The neutral selenium vacancy in FeSeO3F (P2_1/c) (48 atoms per supercell) was studied in r²SCAN (remark: not the ground state), where its net spin magnetisation per cell equals 40 μB and its largest single-site spin moment (m_max) equals 4.085 μB.
A neutral Ge vacancy (site 4 of 10) in Ge10SiC (Cm) (36-atom cell, from the pure elements) was studied in AM05 (remark: doubtful: it includes the strain energy of another functional's geometry), where its ΔEf equals 2.2 eV.
A neutral scandium-on-ruthenium antisite defect in Sc3RuAl2 (P4/mmm) (24-atom supercell, elemental reference states) was studied in r²SCAN, where its ΔEf equals 2.4 eV.
Within MACE-MPA-0 (machine-learned potential), BaZn2AlGe (I4mm) (remark: without LO-TO splitting) is found to have a highest-frequency Γ mode without LO–TO splitting of 265 cm^-1.